{"compound": "In₅La₆Sb", "space_group": "Immm", "method": "r2SCAN", "resistivity times mean free path along worst axis [×10⁻¹⁶ Ω m²]": 24.0}
{"compound": "AgAu₃", "space_group": "P6₃/mmc", "method": "r2SCAN", "mean Bader basin volume (Ag) [Å³]": 15.2, "mean Bader basin volume (Au) [Å³]": 18.3}
{"compound": "LaZnGeBr", "space_group": "R-3m", "method": "r²SCAN+rVV10", "electron mass (in the ab plane) [m_e]": 0.56, "electron mass (along c) [m_e]": 0.72}
{"compound": "PdSc", "space_group": "Cmcm", "method": "r2SCAN", "mean Bader charge (Sc) [e]": 1.58, "mean Bader charge (Pd) [e]": -1.58}